Computed values

With DFT (PBEsol), we obtain for Y₂CuZnAs₂O₂ (P4̄m2) (+2.4% biaxial strain in (110), no Poisson relaxation) a density of states within about 0.2 eV of the Fermi energy of 0.188 states/eV per atom, a ΔE vs. the undeformed cell of 10.67 meV/atom and an average in-plane stress (tensile positive) of 4.103 GPa.
With DFT (PBEsol), we obtain for Ti₅MoCo₄ (P4/mmm) (biaxial ε∥ = +1.5%, (110) plane) a density of states within about 0.2 eV of the Fermi energy of 1.048 states/eV per atom, a ΔE vs. the undeformed cell of 4.687 meV/atom and an average in-plane stress (tensile positive) of 3.684 GPa.
Calculations on CuNiSb₂ (P3̄m1) with vdW-DF3-opt2 yield a density of states within about 0.2 eV of the Fermi energy of 0.393 states/eV per atom and a Fermi-surface average of vF of 7.227 10⁵ m/s.
With r2SCAN+D3(BJ), we obtain for Ti2GeO (R3m) a density of states within about 0.2 eV of the Fermi energy of 0.548 states/eV per atom and a Fermi-surface average of vF of 2.889 10⁵ m/s.
With DFT-LDA, we obtain for Ag₂Cu₂Sn (I4mm) (remark: doubtful: it relaxed to a cell whose proportions differ from the given one's by over 8%) a density of states within about 0.2 eV of the Fermi energy of 0.292 states/eV per atom.
Calculations on Ta2MoSe4Te2 (P3m1) with hybrid DFT (HSE06) yield a density of states within about 0.2 eV of the Fermi energy of 0.552 states/eV per atom.
Calculations on RhZnCu₄ (F4̄3m) (fixed RhAuCu₄ cell) with optB86b-vdW yield a density of states within about 0.2 eV of the Fermi energy of 0.490 states/eV per atom.
Calculations on TaO (R3̄m) (pressurized to 4 GPa) with hybrid DFT (HSE06) yield a density of states within about 0.2 eV of the Fermi energy of 0.356 states/eV per atom and a Fermi-surface average of vF of 9.419 10⁵ m/s.
Calculations on Ti₄C₃N (Cmmm) with r2SCAN+SOC yield a density of states within about 0.2 eV of the Fermi energy of 0.209 states/eV per atom.
With DFT (PBEsol), we obtain for Ru₂Ni₂Co (Immm) a density of states within about 0.2 eV of the Fermi energy of 1.371 states/eV per atom, a spin polarization P close to the Fermi level of -6.12 %, a polycrystalline shear modulus in the Voigt-Reuss-Hill approximation of 135.2 GPa, a Young's modulus (Voigt–Reuss–Hill average) of 348.9 GPa, a maximum site-projected spin moment of 0.809 μ_B and a Voigt-Reuss-Hill Poisson ratio ν_VRH of 0.290.
Calculations on SrMgZn2Ge2 (P-3m1) with PBEsol+SOC yield a density of states within about 0.2 eV of the Fermi energy of 0.179 states/eV per atom.
Calculations on VWCN (P3m1) (under uniaxial strain of +1.6% in the [112̄0] direction) with DFT (r2SCAN) yield a density of states within about 0.2 eV of the Fermi energy of 0.185 states/eV per atom, a Fermi-surface average of vF of 2.822 10⁵ m/s, a ΔE vs. the undeformed cell of 4.371 meV/atom and a stress along the uniaxial loading direction (positive for tension) of 9.138 GPa.
With DFT (r2SCAN), we obtain for CoMn₃B₂ (Fmm2) a density of states within about 0.2 eV of the Fermi energy of 0.520 states/eV per atom, a spin polarization P close to the Fermi level of -2.06 % and a maximum site-projected spin moment of 2.691 μ_B.
Calculations on FeCu₄S₄ (I4̄2m) (+3% strain along the [001] axis, no transverse cell relaxation) with HISS yield a density of states within about 0.2 eV of the Fermi energy of 0.274 states/eV per atom, a spin polarization P close to the Fermi level of 88.47 %, a maximum site-projected spin moment of 3.719 μ_B, a ΔE vs. the undeformed cell of 4.622 meV/atom and a stress along the uniaxial loading direction (positive for tension) of 2.792 GPa.
With MS-B86bl, we obtain for ordered SrMg₀.₅Zn₀.₅ (R3m) a density of states within about 0.2 eV of the Fermi energy of 0.981 states/eV per atom and a Fermi-surface average of vF of 4.407 10⁵ m/s.
Calculations on TaPt (P4/nmm) with LAK yield a density of states within about 0.2 eV of the Fermi energy of 0.391 states/eV per atom and a Fermi-surface average of vF of 6.381 10⁵ m/s.